Computed values

PBEsol gives Zn<sub>7</sub>S<sub>4</sub>Se<sub>3</sub> (R3m, #160) (biaxial ε<sub>∥</sub> = +1.2%, (0001) plane) a lattice strain perpendicular to the (0001) planes of -0.738 %.

PBEsol gives NbWCo<sub>4</sub> (F-43m, #216) (uniaxially strained by -0.75% along [110]) a volumetric mass density of 11.95 g/cm³, an average nearest-neighbor distance of 2.447 Å, a minimum first-shell coordination distance d<sub>min</sub> of Co of 2.304 Å, a maximum distance from Co to its first-shell neighbors of 2.337 Å and an average strain perpendicular to the loading direction of 0.228 %.

PBEsol gives an isolated sheet of ordered Hf<sub>0.5</sub>Ti<sub>0.5</sub>SSe (both in-plane lattice constants changed by +3%) (remark: doubtful) an ionization energy of 5.83 eV.

PBE predicts that B2 ScRu (Pm-3m, #221) has an electronic density of states near the Fermi level (within about 0.2 eV) of 0.934 states/eV per atom and an average electron speed at the Fermi level of 5.160 10⁵ m/s.

PBEsol gives La<sub>2</sub>FeAlO<sub>6</sub> (R-3, #148) an enthalpy of formation of -2.94 eV per atom.

PBEsol predicts that Ag<sub>2</sub>CuSn (Pm, #6) (uniaxially strained by +0.8% along [010]) has an electronic density of states near the Fermi level (within about 0.4 eV) of 0.260 states/eV per atom.

PBEsol predicts that KBeSb (P6<sub>3</sub>/mmc, #194) has an effective mass of electrons of 0.46 m_e.

PBE+U gives BaEuSi4As4 (P42mc) an average volume per atom of 25.0 Å³/atom.

PBE+D3(BJ) gives ordered In<sub>0.375</sub>Ga<sub>0.625</sub>Te<sub>0.375</sub>Se<sub>0.625</sub> (P3m1, #156) (biaxial ε<sub>∥</sub> = -1.5%, (0001) plane) a strain energy E<sub>s</sub> of 3.623 meV atom⁻¹ and a direction-averaged in-plane stress σ<sub>ip</sub> (positive for tension) of -1.346 GPa.

PBE predicts that Ti<sub>2</sub>TaMoSi<sub>4</sub> (Pmm2, #25) has an enthalpy of formation of -0.36 eV per atom.

r2SCAN+D3(BJ) gives Sn2SSe3 (P3m1) (on the lattice of W2SSe3) an electronic density of states near the Fermi level (within about 0.2 eV) of 0.503 states/eV per atom.

PBEsol gives TiSiC<sub>2</sub> (P6<sub>3</sub>mc, #186) (cell parameters taken from HfSiC<sub>2</sub>) (remark: doubtful) an ε(0) of 25.7.